## amorphous SiO$_{2}$ with 4.1 OH per 100 Å² of surface, reaction O-H* + LaCp3 → O-La(C5H5)2* + CpH (LaCp3 = tris(cyclopentadienyl)lanthanum) at a full inhibitor layer of (dimethylamino)trimethylsilane (bound by SiMe3(NMe2) + H* → SiC3H9* + C2H7N; 2.8 per nm²), less one molecule per cell,, surface cell area 1.45 nm²
r2SCAN+rVV10 results
remark: one patch of a glass that a learned potential made; the slab has a lower form
atoms-in-molecules (AIM) charge of the reacting O atom at the transition state: -1.51 e
atoms-in-molecules (AIM) charge of the reacting H atom at the transition state: 0.46 e
atoms-in-molecules (AIM) charge of the reacting La atom at the transition state: 1.95 e
atoms-in-molecules (AIM) charge of the reacting C atom at the transition state: -0.20 e

## amorphous HfO$_{2}$ with 6.7 OH per 100 Å² of surface, reaction GaCl3 → GaCl2* + Cl* at a full inhibitor layer of aniline (bound by aniline + OH* → C6H6N* + H2O; 4.2 per nm²), less one molecule per cell,, 1.19 nm² supercell, gas pressure 10 Pa
transition-state theory on HSE06-D3(BJ)//r2SCAN+rVV10 results
remark: not checked against measurements; in the adsorbed product the ligand only bridges to the surface; one patch of a glass that a learned potential made; the product can fall back, so it assumes a further step that takes 1 s; with estimated vibrations
log10(net TOF / s⁻¹) at 150 °C, without competing reactions: -4.6
log10(net TOF / s⁻¹) at 250 °C, without competing reactions: -5.5
log10(net TOF / s⁻¹) at 350 °C, without competing reactions: -6.8

## clean copper (110) surface, reaction Ru(EtCp)2 → Ru(EtCp)* + EtCp* (Ru(EtCp)2 = bis(ethylcyclopentadienyl)ruthenium), surface cell area 1.08 nm²
optB88-vdW//r2SCAN+rVV10 results
remark: r2SCAN+rVV10 missed its lab check on barriers; the saddle covers only part of the step
transition-state energy relative to the separated reactants: 0.04 eV

## TiN(100) (clean surface), reaction Mn(EtCp)2 → Mn(EtCp)* + EtCp* (Mn(EtCp)2 = bis(ethylcyclopentadienyl)manganese), 1.16 nm² supercell, gas pressure 10 Pa
transition-state theory on optB88-vdW//r2SCAN+rVV10 results
remark: r2SCAN+rVV10 missed its lab check on sticking probabilities; a higher saddle may lie on the way; a lower path may exist; a structure isn't fully relaxed; crowded by its periodic images; the adsorbed molecule has a nearly broken bond; the gas's spin state is unsure; the product can fall back, so it assumes a further step that takes 1 s
log10(net TOF / s⁻¹) at 150 °C, without competing reactions: 4.2
log10(net TOF / s⁻¹) at 250 °C, without competing reactions: 4.2
log10(net TOF / s⁻¹) at 350 °C, without competing reactions: 4.1
log10(net TOF / s⁻¹) at 450 °C, without competing reactions: 4.1

## clean ruthenium (0001) surface, dicobalt hexacarbonyl tert-butylacetylene adsorbed on a full inhibitor layer of (dimethylamino)trimethylsilane (bound by SiMe3(NMe2) → SiC5H14N* + ½ H2; 1.9 per nm²), 1.57 nm² supercell, gas pressure 10 Pa
transition-state theory on r2SCAN+rVV10 results
remark: not checked against measurements; it binds more strongly between the inhibitors; with estimated vibrations
log10 of the fractional coverage of physisorbed or chemisorbed intact molecules in equilibrium with the gas at 250 °C, not counting reactions: -9.5

## clean tungsten (110) surface, reaction [C4H9S]* + WOCl4 → Cl* + [C4H9S]WOCl3 at a full inhibitor layer of butanethiol (bound by BuSH → C4H9S* + ½ H2; 6.1 per nm²), less one molecule per cell,, surface cell area 1.48 nm²
r2SCAN+rVV10 results
remark: not checked against measurements; the reference layer relaxed to a lower form
energy of the separated products relative to the separated reactants: 1.08 eV